Calculations on wurtzite-kesterite ZnAg$_{2}$SiS$_{4}$ with DFT-HSE06 yield a volume of 21.2 Å³ per atom.
Calculations on monoclinic CoP$_{2}$O$_{7}$ in P2$_{1}$/c with r2SCAN+U yield a volume of 11.4 Å³ per atom.
With r2SCAN+rVV10, we obtain for monoclinic AlCuTeS in Cc a volume of 22.2 Å³ per atom.
Calculations on monoclinic C$_{10}$N$_{2}$SeF$_{6}$ in P2$_{1}$ with r2SCAN+rVV10 yield a volume of 12.0 Å³ per atom.
With DFT-r2SCAN, we obtain for orthorhombic Zn$_{2}$RhBa$_{3}$ in Cmcm a volume of 33.9 Å³ per atom.
With DFT-r2SCAN, we obtain for orthorhombic Sc$_{2}$YN$_{3}$ in Immm a volume of 12.5 Å³ per atom.
Calculations on tetragonal AlCuGeTe$_{4}$ in I$\bar{4}$ with DFT-HSE06 yield a volume of 29.7 Å³ per atom.
Calculations on cubic MoSc$_{3}$O$_{6}$ in Ia$\bar{3}$ with DFT-HSE06 yield a volume of 11.9 Å³ per atom.